Simulation summary

Calculations on clean C54-TiSi2(001) with adsorbed HCHO (non-dissociative adsorption, θ = 0.64 nm⁻²) with r2SCAN+rVV10 (remark: the thin slab distorts; the surface is metastable, as it has a lower form) yield a min. d(O–Ti), adsorbate O to surface Ti of 2.24 Å, a min. d(C–Si), adsorbate C to surface Si of 1.96 Å, a min. d(O–Si), adsorbate O to surface Si of 1.80 Å, a largest-magnitude change in C-O bond length on adsorption (signed) of 0.246 Å and a largest-magnitude change in C-H bond length on adsorption (signed) of -0.015 Å.
With vdW-DF2, we obtain for SiMe3(OMe) adsorbed on bare TiN(100) (coverage 0.86 per nm², intact) a min. d(O–Ti), adsorbate O to surface Ti of 2.55 Å.
Calculations on clean anatase TiO2(101) with adsorbed HCHO (non-dissociative adsorption, θ = 0.86 nm⁻²) with r2SCAN+rVV10 yield a min. d(O–Ti), adsorbate O to surface Ti of 1.86 Å, a min. d(C–O), adsorbate C to surface O of 1.42 Å, a largest-magnitude change in C-O bond length on adsorption (signed) of 0.184 Å and a largest-magnitude change in C-H bond length on adsorption (signed) of -0.011 Å.